Computed values

Q: What does LDA give for In$_{2}$AlAs$_{3}$(100) in I-4m2 (4.2 Å thick)?
A: The EA is 3.89 eV.

Task: estimate the HSE06@PBE result for the (010) surface of BaGa2As2 in P21/c (14.8 Å film).
Answer: EA 2.40 eV

Task: estimate the LDA result for a 2D form of Ge$_{3}$Sb$_{6}$SeS$_{2}$Te$_{9}$ (remark: doubtful).
Answer: EA 4.91 eV

Q: What does PBE give for the (100) surface of HfSnO4 in Cmmm (10.3 Å film)?
A: The EA is 6.22 eV.

Task: estimate the PBE result for Si$_{2}$CGe(11-20) in P3m1 (8.6 Å thick).
Answer: EA 4.37 eV

Task: estimate the PBE+D3(BJ) result for a 2D form of InS in P-6m2 (1-layer).
Answer: EA 4.50 eV

Q: What does PBEsol give for the (001) surface of HfTiO4 in P21 (15.1 Å film)?
A: The EA is 1.79 eV.

Q: What does vdW-DF-cx give for ordered Si$_{0.5}$Ge$_{0.5}$(100) in Pmma (H-passivated thin film, t = 9.9 Å)?
A: The EA is 3.44 eV.

Task: estimate the PBEsol result for orthorhombic LaScO$_{3}$(001) in Pnma (5.6 Å thick).
Answer: EA 2.14 eV

Q: What does r2SCAN give for a 2D form of Bi$_{2}$Sb$_{2}$As$_{2}$Se$_{2}$Te$_{7}$ (remark: doubtful)?
A: The EA is 4.62 eV.

Q: What does rev-vdW-DF2 give for a 2D form of litharge (PbO) (4-layer-thick film)?
A: The EA is 2.80 eV.

Q: What does HSE06@PBE give for a 2D form of ZrNBr?
A: The EA is 3.83 eV.

Task: estimate the PBE0@PBE result for the (11-20) surface of α-LiAlO2 in R-3m (8.4 Å film).
Answer: EA 1.61 eV

Task: estimate the PBE result for a 2D form of SnPtS$_{4}$.
Answer: EA 4.85 eV

Task: estimate the PBEsol result for the (001) surface of AgP2 in P21/c (10.7 Å film).
Answer: EA 5.09 eV

Task: estimate the r2SCAN result for a (100) surface slab of PdPtS$_{2}$ (~9 Å slab cut parallel to the {101} planes of the tetragonal parent structure).
Answer: EA 5.23 eV

Q: What does PBE give for the (100) surface of GaAlWO6 in P-421m (6.9 Å film)?
A: The EA is 5.72 eV.

Task: estimate the PBEsol result for scheelite-type AgReO$_{4}$(001) (11.3 Å thick).
Answer: EA 5.13 eV

Task: estimate the PBE+D4 result for Na$_{2}$LiF$_{3}$(10-10) in P-3m1 (8.2 Å thick).
Answer: EA 1.67 eV

Task: estimate the PBE result for a 2D form of InGaSeTe (remark: doubtful).
Answer: EA 4.53 eV

Task: estimate the PBE result for Sc$_{2}$O$_{3}$(0001) in P-3m1 (5.5 Å thick).
Answer: EA 3.13 eV

Task: estimate the PBE result for AlBAsSb(11-20) in R3m (7.8 Å thick).
Answer: EA 4.39 eV

Task: estimate the r2SCAN result for a 2D form of hexagonal GeSb$_{2}$Te$_{4}$ (1-layer).
Answer: EA 4.14 eV

Q: What does RPBE give for β-GaAlO$_{3}$(100) (11.5 Å thick)?
A: The EA is 3.19 eV.